Q: What does r²SCAN give for SrBiO(AsO4) [#2] (temp. 300 K)?
A: The median mean free path Λ of thermal energy carriers is 28 nm, the median velocity of the phonons responsible for heat conduction is 2.2 km/s and the median phonon lifetime (heat-carrying modes) is 12 ps.

Task: estimate the r²SCAN+rVV10 result for Mg2HgTe3 [#9] (temp. 300 K).
Answer: lattice heat conductivity 1.2 W/m·K, isotopically pure lattice thermal conductivity 1.2 W/m·K, lattice contribution to the thermal conductivity with 100 nm grains 0.70 W/m·K, lattice thermal diffusivity α_L 0.99 mm²/s, isochoric heat capacity per unit volume 1.17 MJ/(m³ K) and heat-capacity-weighted anharmonic phonon linewidth as a percentage of frequency 2.8

Task: estimate the r²SCAN+rVV10 and r²SCAN result for KLaSiSe4 [#4].
Answer: elastic constant C46 -0.6 GPa

Q: What does r²SCAN+rVV10 give for TlScTe2 [#166] (temp. 300 K)?
A: The lattice heat conductivity is 1.4 W/m·K, the isotopically pure lattice thermal conductivity is 1.4 W/m·K, the lattice contribution to the thermal conductivity with 100 nm grains is 0.99 W/m·K, the lattice thermal diffusivity α_L is 1.1 mm²/s, the isochoric heat capacity per unit volume is 1.30 MJ/(m³ K) and the heat-capacity-weighted anharmonic phonon linewidth as a percentage of frequency is 3.2.

Q: What does r²SCAN+U give for NiCrV4O12 [#1] (remark: without LO-TO splitting)?
A: The top zone-centre optical mode is 961 1/cm.

Task: estimate the r²SCAN result for CuZn2AlS4 [I-42m].
Answer: F_vib(50 K) 43 meV/atom, F_vib(100 K) 40 meV/atom, F_vib(200 K) 25 meV/atom, F_vib(298 K) 1 meV/atom, F_vib(600 K) -114 meV/atom and F_vib(1000 K) -325 meV/atom

Task: estimate the r²SCAN result for LaAlSe2 [#6].
Answer: F_vib(50 K) 28 meV/atom, F_vib(100 K) 24 meV/atom, F_vib(200 K) 3 meV/atom, F_vib(298 K) -29 meV/atom, F_vib(600 K) -169 meV/atom and F_vib(1000 K) -416 meV/atom

Task: estimate the r²SCAN+rVV10 result for SiAsSe [#52] (temp. 300 K).
Answer: lattice heat conductivity 6.0 W/m·K, isotopically pure lattice thermal conductivity 6.2 W/m·K, lattice contribution to the thermal conductivity with 100 nm grains 3.4 W/m·K, lattice thermal diffusivity α_L 4.0 mm²/s, isochoric heat capacity per unit volume 1.50 MJ/(m³ K) and heat-capacity-weighted anharmonic phonon linewidth as a percentage of frequency 0.78

Task: estimate the r²SCAN+SOC result for electrons in La4O4Se2S [Amm2].
Answer: peak thermoelectric power factor per relaxation time at 300 K for a thermopower magnitude of 100 μV/K or more 13 ×10¹⁰ W/(m K² s)

Task: estimate the r²SCAN result for Ba(ClO4)2 (barium perchlorate) [#70].
Answer: frequency of the strongest IR mode 1184 1/cm, intensity of the strongest IR band 1512 km/mol, total integrated IR intensity 5135 km/mol and highest polar longitudinal optical phonon frequency 1266 1/cm

Task: estimate the HSE06+SOC result for conduction electrons in tetragonal yttrium pyrogermanate.
Answer: Seebeck coefficient (1e+18 cm⁻³ doping, 300 K) -393 μV K⁻¹, Seebeck coefficient (1e+19 cm⁻³ doping, 300 K) -204 μV K⁻¹ and Seebeck coefficient (1e+20 cm⁻³ doping, 300 K) -64 μV K⁻¹

Q: What does r²SCAN give for Cu2In2SiS6 [#9]?
A: The per-axis rms displacement of Cu atoms from equilibrium at 0 K is 0.059 Å, the per-axis rms displacement of In atoms from equilibrium at 0 K is 0.043 Å, the per-axis rms displacement of Si atoms from equilibrium at 0 K is 0.047 Å and the per-axis rms displacement of S atoms from equilibrium at 0 K is 0.053 Å.

Q: What does r²SCAN give for SrN2 (strontium diazenide) [#139]?
A: The ∂P_a/∂T at constant strain at 300 K is 3.8 MPa/K, the b-axis thermal pressure coefficient at 300 K is 3.8 MPa/K and the ∂P_c/∂T at constant strain at 300 K is 3.3 MPa/K.

Task: estimate the r²SCAN result for BaMgSi [#62] (temp. 300 K).
Answer: frequency at which the normalised accumulated lattice thermal conductivity for 100 nm crystallites reaches 50% 51 1/cm and frequency at which the normalised accumulated lattice thermal conductivity for 100 nm crystallites reaches 90% 173 1/cm

Q: What does r²SCAN give for vysotskite (palladium sulfide) (temp. 300 K)?
A: The lattice thermal conductivity along the a axis is 24 W/m·K, the lattice thermal conductivity κ_l in the b direction is 24 W/m·K and the c-axis lattice thermal conductivity is 18 W/m·K.

Q: What does r²SCAN+SOC give for AgCd2GaS4 [I-42m]?
A: The number density of carriers of each sign without doping at 900 K is 8.4e+15 cm⁻³.